crystal & space group & method & result \\
\hline
NaBiB$_2$O$_5$ & C2 & r²SCAN & electron effective mass along a direction 28° from [10$\bar{1}$] 0.63 m_e; effective mass of electrons in the [101] direction 1.1 m_e; electron mass parallel to the b-axis 1.7 m_e \\
ordered Ag$_3$In$_{0.5}$Al$_{0.5}$ & P4/mmm & r²SCAN & Ag–Ag nearest-neighbor distance 2.84 Å; Ag–Al nearest-neighbor distance 2.84 Å; Ag–In nearest-neighbor distance 2.95 Å \\
Fe2(SeO4)3 & R-3 & r²SCAN+U & electron effective mass m* 17.00 m_e \\
delafossite AgAlO$_2$ & R$\bar{3}$m & r²SCAN & stiffness coefficient c$_{11}$ 318 GPa; stiffness coefficient c$_{12}$ 90.7 GPa; stiffness coefficient c$_{13}$ 67.3 GPa; stiffness coefficient c$_{33}$ 509 GPa; stiffness coefficient c$_{44}$ 16.9 GPa; stiffness coefficient c$_{14}$ 2.3 GPa \\
IrCuGa & P$\bar{6}$m2 & r²SCAN & hyperbolic bandwidth 0.00 eV; average interband dielectric loss factor ε″ over the 800–2500 nm band 29 \\
HfSe$_2$Cl$_{12}$ & Fdd2 & r²SCAN+rVV10 & ΔE(VB1–VB2) 0.00 eV \\
SrZrWO$_6$ & P$\bar{3}$1c & r²SCAN & m$_n$* parallel to the (001) plane 3.3 m_e; m$_e$* along c 3.4 m_e \\
VMnCo$_2$ & P4/mmm & r²SCAN & V local moment -1.69 μB; Mn local moment 2.89 μB; Co local moment 1.54 μB \\